Simulation summary

[r²SCAN] rhombohedral Pt3Ba2SbO12 in R-3m, no. 166, recoil-free γ-ray resonance absorption by antimony-121: isomer shift against InSb (Sb) = 7.74 mm/s, quadrupole coupling (Sb) = -0.93 mm/s, field gradient Vzz (Sb) = 2.12 ×10²¹ V/m², field gradient's asymmetry (Sb) = 0.00
[r²SCAN+rVV10] monoclinic InRbSb in C2/m, no. 12, recoil-free γ-ray resonance absorption by antimony-121: isomer shift against InSb (Sb) = 0.10 mm/s, quadrupole coupling (Sb) = 4.59 mm/s, field gradient Vzz (Sb) = -10.5 ×10²¹ V/m², field gradient's asymmetry (Sb) = 0.05
[r²SCAN+rVV10] rhombohedral Pb2SbAt in R-3m, no. 166, recoil-free γ-ray resonance absorption by antimony-121: isomer shift against InSb (Sb) = 0.03 mm/s, quadrupole coupling (Sb) = 2.36 mm/s, field gradient Vzz (Sb) = -5.37 ×10²¹ V/m², field gradient's asymmetry (Sb) = 0.00
[r²SCAN+rVV10] monoclinic SnCuSbSe3 in P21/m, no. 11, recoil-free γ-ray resonance absorption by antimony-121: isomer shift against InSb (Sb) = -7.10 mm/s, quadrupole coupling (Sb) = 1.04 mm/s, field gradient Vzz (Sb) = -2.38 ×10²¹ V/m², field gradient's asymmetry (Sb) = 0.78